r2SCAN+D3(BJ)-ATM gives cadmium metaborate (CdB2O4) (Cccm) (uniaxially strained by +1.6% along [100], zero transverse strain) a calculated band gap of 3.79 eV.
r²SCAN gives Tl3H2F (I4/mmm) a calculated band gap of 0.41 eV.
r²SCAN predicts that MnReAl10 (Imm2) has a calculated band gap of 0.00 eV.
vdW-DF-C09 gives HfNbC2 (P4/mmm) a calculated band gap of 0.00 eV.
HSE06 gives In7N2P4As (R3m) (-2.25% uniaxial deformation along [11-20]) a calculated band gap of 0.26 eV.
HSE06 gives HfPt2 (Fmmm) a calculated band gap of 0.00 eV.
HSE06 predicts that AuMg2GaO4 (I-42m) (fixed AgMg2GaO4 cell) has a calculated band gap of 1.25 eV.
HSE06 gives SrIn2 (I4_1/amd) a calculated band gap of 0.00 eV.
HSE06 gives HfZn (P4/nmm) a calculated band gap of 0.00 eV.
vdW-DF-C09 gives Ge5SSe3Te (R3m) a calculated band gap of 0.47 eV.
DD-RSH-CAM gives Al2B3N5 (R3m) (-1.5% (0001) biaxial strain) a calculated band gap of 4.71 eV.
HSE06 gives magnesium carbodiimide (MgCN2) (R-3m) a calculated band gap of 5.13 eV.
HSE06 gives PdCu2Ag (P4/mmm) a calculated band gap of 0.00 eV.
PBEsol+SOC gives BaCo2O6 (P-31m) a calculated band gap of 0.00 eV.
B3LYP gives TiPt2O6 (P-31m) a calculated band gap of 2.52 eV.
GW (G0W0@PBE) gives LiMgSeI (R3m) a calculated band gap of 4.71 eV.
HSE06 gives Ba2OPo (P4/nmm) a calculated band gap of 2.43 eV.
PBEsol gives CaGe (Cmcm) (+1.5% biaxial strain in the (001) plane) a calculated band gap of 0.00 eV.
DD-PBE0 predicts that ordered AlP0.2Sb0.8 (I-4) (-1.2% (001) biaxial strain) has a calculated band gap of 1.52 eV.
HISS predicts that TaGe (Pnma) has a calculated band gap of 0.00 eV.
HSE12s predicts that W3VCN (Imm2) (+3% biaxial strain parallel to (010), zero out-of-plane strain) has a calculated band gap of 0.00 eV.
HSE06 predicts that LiAuH2 (R-3m) has a calculated band gap of 1.00 eV.
HSEsol predicts that Pt2CuIn (Fm-3m) has a calculated band gap of 0.00 eV.
PBEsol gives MgBeZnSe3 (P3m1) a calculated band gap of 2.06 eV.
HSE06 gives PbSn (R-3m) (-2% uniaxial deformation along [1-100]) a calculated band gap of 0.00 eV.
TM gives Ga2AlIn2As5 (R3m) a calculated band gap of 0.33 eV.
revPBE0 gives cadmium carbodiimide (CdCN2) (R-3m) a calculated band gap of 4.39 eV.
DD-RSH-CAM gives Au2SiSe3 (Cmc2_1) (fixed Au2SiS3 cell) a calculated band gap of 2.14 eV.
r2SCAN0 gives GaAl2NP2 (Imm2) (at 3 GPa) a calculated band gap of 2.27 eV.
PBEsol0 gives ordered InP0.8Sb0.2 (I-4) a calculated band gap of 1.56 eV.
AM05 predicts that Sr3Sn2O7 (Cmmm) (fixed Ba3Sn2O7 cell) has a calculated band gap of 1.84 eV.
HSE06 gives ordered Sn0.25Ge0.75Se2 (C2) a calculated band gap of 2.23 eV.